When a surface As atom (bonded to 3 Ga, and to Zr of the adsorbate; 0.2 Å below the adsorbate-free surface's top heavy atom; one of 2 alike) beside intact adsorbed ZrCl4 on pristine GaAs(110) (surface coverage 0.74 nm⁻²) is calculated with r2SCAN ΔSCF on r2SCAN+rVV10 geometries (remark: its lab check passed, but had no case like this), the As 3d5/2 chemical shift referenced to the substrate's own As 3d5/2 line is -0.11 eV, the ΔBE_initial(As 3d5/2) vs. substrate peak is -0.24 eV and the core-hole screening contribution to the As 3d5/2 BE shift relative to the substrate signal is 0.13 eV.
When As(O) in m-O2Zr (O site with Zr coordination number 4 and average bond distance 2.21 Å, supercell moment 0 μB for charge +3, 1 μB for charge +2, metastable atomic arrangement for charge +2) is calculated with r2SCAN + one-dimensional multiphonon theory with HSE06 coupling (remark: it has rearranged away from the named sites; one charge is never the lowest (negative U); from an extrapolated curve; near or past the s-wave limit, so it only shows fast capture; such values missed their lab check badly, and real capture can be far faster), the electron capture cross section by direct multiphonon emission at 300 K for the defect in charge state +3 is 7.1e-13 cm².
When the product complex for the gas-phase ligand-exchange reaction WO2Cl2 + In(CH3)3 → WO2(CH3)Cl + In(CH3)2Cl (S = 0) is calculated with PBE0-D3(BJ)//ωB97X-D3(BJ) (remark: not checked against measurements), the enthalpy relative to the separated reactants at 298 K is -121.8 kJ/mol.
We ran r²SCAN on the H_i-O_Ni defect pair (O off-center) in NiSi in #62 (MnP prototype, 96 atoms in the defect-free supercell) (remark: not checked against measurements; may include binding to the vacancy beside O) and found that its E_b of the most stable configuration found (E_b > 0 for attraction) is 0.461 eV.
We ran GGA-PBEsol on a single Rh adatom on one layer of pseudomorphic Co on Rh(111) (remark: a lower site may have been missed; the added element's arrangement is assumed) and found that its energy of the hcp hollow relative to the fcc hollow is -0.194 eV.
We ran rev-vdW-DF2 on SiHI2 on Si-terminated tetragonal MoSi2(112) with 6.5 preadsorbed Br atoms per nm² (in-plane cell area 1.24 nm²) (remark: the surface itself rearranges; the layer rearranges into a higher form than its reference, and a lower one may exist; the layer has a lower arrangement that the search missed) and found that its shortest Si_ads–Si_surf distance is 2.39 Å, its longest I–Si bond in the adsorbed species is 2.48 Å and its Si–H bond length in the adsorbate is 1.49 Å.
When a single P atom on free-standing monolayer 1H-MoS2 with two S vacancies, one per face, as close together as possible is calculated with r2SCAN+rVV10 (remark: barely checked against measurements), the E(host) + E(free atom) − E(host + atom) at the lowest-energy site is 4.58 eV and the energy relative to an adatom on the pristine sheet, at its deepest site is -3.79 eV.
We ran GGA-PBEsol on the Σ5 (310)[001] symmetric tilt coincidence-site-lattice boundary in CsCl-type NiAl with Mo occupying the Ni site (A = 0.78 nm² per solute) (remark: not checked against measurements) and found that its energy of the solute at its most stable segregation site minus that on a substitutional site in bulk NiAl is -1.05 eV.
We ran rev-vdW-DF2 on Ru(chd)(CO)3 adsorbed on Ru(10-15) precovered with 11.8 H per nm² (1.69 nm² cell, chd: 1,3-cyclohexadiene) (remark: this method missed its lab check on clean surfaces; an adsorbed state may be short-lived; it may split as it lands; it binds differently on the clean surface) and found that its coverage-induced change in adsorption energy from the clean surface (positive if weaker) is 1.99 eV.
When the recoil ejection of MoO from the surface of monolayer of MoS2, then modified (S replaced by 2 O: 8.6 per nm²) (kick along the outward normal to the group MoO as a whole with ligands that it shared with its neighbours, which has 3 Mo-S, 3 Mo-O and 1 O-Mo bonds to the surface and whose Mo lies 3.35 Å below the highest atom, 1.40 nm² cell at 0 K, one trajectory after a recoil of 11.96 eV, the departing fragment being the kicked atoms with any ligands that hung on them, less any that have broken away) is calculated with r2SCAN molecular dynamics, the peak force opposing the fragment's departure is 5.46 eV/Å and the rise of the leaving fragment at the point of greatest force pulling it back is 0.40 Å.
When the aqueous cleavage of the Ga-Sb bond of GaCl2(H2O)-SbH2 (a cluster model of GaSb) by H3PO4 (3 further explicit waters, etchant at 1 mol/L, a path on which the metal first binds the new group) is calculated with PBE0-D3(BJ)/SMD//B3LYP-D4 (remark: this method missed its lab check; the change with temperature is unreliable; the metal has fewer neighbors than in many solids, so may react far more easily than its film; the metal may hold too few waters; ωB97M-V's barriers on metals are below measured ones), the log₁₀(k_TST/s⁻¹) per bond (80 °C, [etchant] = 1 M) is 0.5 and the log₁₀(k_TST/s⁻¹) per bond (160 °C, [etchant] = 1 M) is 2.5.
We ran ωB97M-V//r2SCAN+rVV10 on the ligand transfer F* + SOCl2 → Cl* + SOFCl, which hands Cl to a top La atom (originally bonded to 9 F) on (0001) surface of LaF3 (surface area of 1.33 nm² per cell) (remark: r2SCAN+rVV10 missed its lab check on barriers; a lower path may exist) and found that its reaction barrier with respect to the adsorbed reactant is 1.73 eV, its transition state energy with respect to the separated reactants is 0.93 eV, its reverse activation energy from the adsorbed products is 1.86 eV and its overall barrier height with desorption, max(E_j − E_i) for state j after state i is 1.73 eV.
We ran rev-vdW-DF2//r2SCAN+rVV10 on the reaction HI(g) → I(surface) + 1/2 H2(g) on clean (2×2) adatom-reconstructed Si(111) surface, with rest atoms, after uptake of 7.8 I atoms/nm² (surface area of 1.53 nm² per cell) (remark: r2SCAN+rVV10 missed its lab check on metals; a rebuilt layer, which a real surface needn't reach) and found that its mean differential reaction energy over the range from zero to this coverage is -1.55 eV.
We ran HSE06 on r2SCAN+rVV10 geometries on polar orthorhombic (Pca21) HfO2 with Y on 6.25% of the cation sites and compensating vacancies on 1.56% of the O sites ((111) film at +2% biaxial strain, one quasi-random Hf30Y2O63 cell, uniform polarization reversal through the tetragonal structure) (remark: not checked against measurements; the tetragonal structure is distorted) and found that its ferroelectric switching barrier is 46.7 meV per formula unit.
When gaseous Pt(acac) (name: (acetylacetonato)platinum) is calculated with G0W0@ωB97X-D3(BJ)//ωB97X-D3(BJ) (remark: not checked against measurements), the vertical ionization energy from occupied level 7 (counted from the HOMO, degenerate levels as one) is 9.1 eV, the vertical ionization energy from occupied level 8 (counted from the HOMO, degenerate levels as one) is 9.2 eV, the vertical ionization energy from occupied level 9 (counted from the HOMO, degenerate levels as one) is 9.3 eV, the vertical ionization energy from occupied level 10 (counted from the HOMO, degenerate levels as one) is 10.8 eV, the vertical ionization energy from occupied level 11 (counted from the HOMO, degenerate levels as one) is 11.3 eV and the vertical ionization energy from occupied level 12 (counted from the HOMO, degenerate levels as one) is 11.6 eV.
We ran r2SCAN with half a core hole on an O atom (neighbours Ga at 1.82 Å (which has 5 O), In at 2.15 Å (6 O), In at 2.30 Å (6 O), In at 2.53 Å (6 O)) in amorphous InGaZnO_x (In/Ga/Zn molar ratio 2/1/1) (defect-free, melt-quenched sample 8, broadened by 1 eV, energy scale aligned to the experimental peak of ZnO) (remark: such values missed their lab check; a learned potential made the glass) and found that its photon energy at which the O K-edge absorption cross section first reaches 0.25 Mb is 531.98 eV, its centroid energy of the O K-edge absorption spectrum between 528 and 548 eV is 538.74 eV, its 1st peak energy in O K-XANES (of 3 peaks) is 533.8 eV, its O K-edge absorption peak energy (2nd of 3 peaks) is 538.3 eV and its energy position of peak 3 of 3 in the O K-edge absorption spectrum is 545.1 eV.